crystal	case	functional	remark	result
F-terminated Si(100)-(2×1) (one F per dimer atom)	one impact of a neutral 50 eV Ar atom, incident at 75° from the normal, on a line that passes 0.63 Å from F 1.5 Å above the top and 1.83 Å from F 1.5 Å above the top, slab at 0 K	r2SCAN molecular dynamics	not checked against measurements; one trajectory, not a mean	kinetic energy of the reflected Ar 22.31 eV; share of its energy that the reflected Ar keeps 44.6 %; exit angle of the reflected Ar (from the normal) 67 degrees; scattering angle of the reflected Ar (from its incident direction) 38 degrees; rotational and vibrational kinetic energy of the SiF ejected from the front (as it comes clear) 0.95 eV; energy along the normal that the SiF ejected from the front lacks to escape 0.23 eV
Mo(110) without adsorbates	one impact of a neutral 50 eV Ar atom, incident perpendicular to a 0 K slab, targeted 0.1 Å from the uppermost Mo atom, undeflected path passing 0.10 Å from a top Mo atom and 1.47 Å from one 2.1 Å below the top	r2SCAN molecular dynamics	one trajectory, not a mean	kinetic energy of the reflected Ar 11.59 eV; share of its energy that the reflected Ar keeps 23.2 %; exit angle of the reflected Ar (from the normal) 15 degrees; scattering angle of the reflected Ar (from its incident direction) 165 degrees
bare TiN(100)	one impact of a neutral 25 eV Ar atom, incident along the normal, aimed at a point 0.1 Å from the middle of the widest gap between the top atoms, on a line that passes 1.40 Å from N at the top and 1.58 Å from N at the top, slab at 0 K	r2SCAN molecular dynamics	not checked against measurements; one trajectory, not a mean	kinetic energy of the reflected Ar 3.97 eV; share of its energy that the reflected Ar keeps 15.9 %; exit angle of the reflected Ar (from the normal) 2 degrees; scattering angle of the reflected Ar (from its incident direction) 178 degrees
(100) face of MgO with no adsorbed species	one impact of a neutral 50 eV Ar atom, incident along the normal, on a line that passes 1.09 Å from O at the top and 1.11 Å from Mg at the top, slab at 0 K	r2SCAN molecular dynamics	not checked against measurements; the total energy wasn't well conserved; one trajectory, not a mean	kinetic energy of the reflected Ar 7.72 eV; share of its energy that the reflected Ar keeps 15.4 %
β-Si₃N₄(0001) with 6.0 Si-H per nm² alongside 6.0 NH per nm²	one impact of a neutral 25 eV Ar atom, impinging along the normal, aimed 0.1 Å from the highest Si, with the line 0.90 Å from an H atom 1.0 Å over the top and 0.10 Å from an Si atom 0.1 Å under the top, surface at 0 K	r2SCAN molecular dynamics	not checked against measurements; one trajectory, not a mean	kinetic energy of the reflected Ar 2.83 eV; share of its energy that the reflected Ar keeps 11.3 %; exit angle of the reflected Ar (from the normal) 12 degrees; scattering angle of the reflected Ar (from its incident direction) 168 degrees
amorphous SiO2 with 2.1 OSiMe3 and 2.1 OH per nm²	one impact of a neutral 25 eV Ar atom, incident along the normal, aimed at a point 0.1 Å from the highest Si atom, on a line that passes 1.55 Å from H 1.8 Å above the top and 1.67 Å from H 1.9 Å above the top, slab at 0 K	r2SCAN molecular dynamics	not checked against measurements; the total energy wasn't well conserved; one trajectory, not a mean; a learned potential made the glass	kinetic energy of the reflected Ar 1.65 eV; share of its energy that the reflected Ar keeps 6.6 %; kinetic energy of the CH3 ejected from the front 0.61 eV; rotational and vibrational kinetic energy of the CH3 ejected from the front (as it comes clear) 0.29 eV
1L-WS₂	one impact of a neutral 50 eV Ar atom, normal incidence, aimed 0.1 Å from the highest atom (S), path passing 0.10 Å from S at the top and 1.73 Å from W 1.6 Å below the top, slab at 0 K	RPBE molecular dynamics	not checked against measurements; one trajectory, not a mean	kinetic energy of the reflected Ar 1.31 eV; share of its energy that the reflected Ar keeps 2.6 %
Cl/Si₀.₅Ge₀.₅(100)-(2×1) at a coverage of 1 Cl per dimer atom	one impact of a neutral 50 eV Ar atom, incident along the surface normal, aim point 0.1 Å from the topmost Si, trajectory 0.64 Å from Cl (1.9 Å above the top) and 0.10 Å from a top Si, T = 0 K	r2SCAN molecular dynamics	not checked against measurements; the slab is thin for this impact; one trajectory, not a mean	kinetic energy of the reflected Ar 1.40 eV; share of its energy that the reflected Ar keeps 2.8 %; exit angle of the reflected Ar (from the normal) 33 degrees; scattering angle of the reflected Ar (from its incident direction) 147 degrees